According to PBE0-D3(BJ), gaseous Ni(acac)2 (acac: acetylacetonate) (remark: a ground state's spin is unsure) has an energy of the triplet relative to the broken-symmetry singlet of 0.8 kJ/mol.